{"compound": "(110) MnFePtNi3 surface", "space_group": "P4mm", "system": "3.7 Å film", "method": "DFT-PBEsol", "net magnetic moment μ [μB per atom]": 1.6}
{"compound": "ordered W0.4Mo0.6", "system": "thin (110)-oriented layer, about 9 Å thick, with Co for the outermost Mo", "method": "DFT-r2SCAN", "net magnetic moment μ [μB per atom]": 0.5}
{"compound": "TiAu3Zn2", "space_group": "P4/mmm", "method": "DFT (LDA)", "net magnetic moment μ [μB per atom]": 0.0}
{"compound": "SrPuO4", "space_group": "R-3m", "method": "DFT-PBEsol", "net magnetic moment μ [μB per atom]": 0.3}
{"compound": "ordered CsTiTe1.5Se0.5", "space_group": "P1", "method": "DFT-r2SCAN", "net magnetic moment μ [μB per atom]": 0.2}
{"compound": "(10-10) La2CrAl3 surface", "space_group": "P6_3/mmc", "system": "14.8 Å film", "method": "DFT-PBEsol", "net magnetic moment μ [μB per atom]": 0.5}
{"compound": "(010) Ti5TaCo6 surface", "space_group": "Cmmm", "system": "18.8 Å film", "method": "r2SCAN+rVV10", "remark": "doubtful", "net magnetic moment μ [μB per atom]": 0.4}
{"compound": "(100) CaCo2B2N surface", "space_group": "I4/mmm", "system": "5.1 Å film", "method": "DFT-PBEsol", "net magnetic moment μ [μB per atom]": 0.0}
{"compound": "FeCoPt4Ni6", "space_group": "Immm", "method": "DFT-PBEsol", "net magnetic moment μ [μB per atom]": 0.9}
{"compound": "(101) Mn2FeAl3 surface", "space_group": "P4/mmm", "system": "10.8 Å film", "method": "v2-sregTM", "net magnetic moment μ [μB per atom]": 0.9}
{"compound": "Li3PrSb2", "space_group": "P-3m1", "method": "MGGAC", "net magnetic moment μ [μB per atom]": 0.4}
{"compound": "ZrV2Te6", "space_group": "C2/m", "system": "2D sheet, 2 layers", "method": "optB88-vdW", "remark": "doubtful: the cells may differ in a second way, such as a distortion that only some of them made, so their differences needn't come from the stated change", "net magnetic moment μ [μB per atom]": 0.3}
{"compound": "(100) YCoRuGe2 surface", "space_group": "I-4m2", "system": "4.0 Å film", "method": "DFT-r2SCAN", "remark": "doubtful", "net magnetic moment μ [μB per atom]": 0.3}
{"compound": "(11-20) BaMoF6 surface", "space_group": "R-3m", "system": "11.2 Å film", "method": "DFT-PBEsol", "net magnetic moment μ [μB per atom]": 0.2}
{"compound": "ZrNb4Mn5", "space_group": "P4/mmm", "system": "(110) surface, 4.3 Å film", "method": "DFT (LDA)", "net magnetic moment μ [μB per atom]": 0.5}
{"compound": "WTi3O8", "space_group": "Immm", "system": "(001) surface, 10.0 Å film", "method": "DFT-PBEsol", "net magnetic moment μ [μB per atom]": 0.1}